When substitutional hydrogen on the nitrogen site in wurtzite AlN (P6₃mc) (charge -2, H relaxed off the site, like an interstitial beside a vacancy) is calculated with DFT (r2SCAN) (remark: its structure depends on the supercell's size), the distance from H to N (the nearest N among the neighbors of H and of its starting site) is 2.33 Å, the stretching force constant between H and N (the nearest N among the neighbors of H and of its starting site) is 2.9 eV/Å², the distance from H to N (the 2nd nearest N among the neighbors of H and of its starting site) is 2.34 Å, the stretching force constant between H and N (the 2nd nearest N among the neighbors of H and of its starting site) is 2.2 eV/Å², the distance from H to Al (the 4th nearest Al among the neighbors of H and of its starting site) is 2.41 Å and the stretching force constant between H and Al (the 4th nearest Al among the neighbors of H and of its starting site) is -1.1 eV/Å².